Simulation summary

We ran r2SCAN on the fcc Ir(111) / 11 atomic planes of Ta-terminated rock-salt TaN(111) / fcc Ir(111) junction (listed from the bottom up, matched at 4:3:4 surface cells, strained by up to 0.7%, each crystal's close-packed rows turned from the last one's by 30° then 30°, the two leads twinned) (remark: an idealized interface) and found that its electrons lost per unit area by the lower Ir (Bader analysis, negative if gained) is -7.6 e/nm², its Bader charge per area on the TaN (positive = electron deficit) is 15.2 e/nm² and its net Bader charge of the upper Ir normalised to interface area is -7.6 e/nm².